BEEF-vdW run on Pd2In3 in P-3m1 finished: volume = 21.3 Å³ per atom
OFR2 run on CrAl in #221 (remark: not the ground state) finished: volume = 13.6 Å³ per atom
DFT (r2SCAN) run on Mn3P in #82, +0.8% [001] uniaxial strain finished: density of states within about 0.4 eV of the Fermi level = 0.586 states/eV per atom, spin polarisation near the Fermi level = -20.31 %, largest spin moment on one atom = 3.435 μB
DFT-PBEsol run on SrTa2O6 in #123 finished: shear modulus (Hill average) = 97.71 GPa, Young's modulus (Hill average) = 254.1 GPa, elastic constant C11 = 450.7 GPa, elastic constant C12 = 62.55 GPa, elastic constant C13 = 111.2 GPa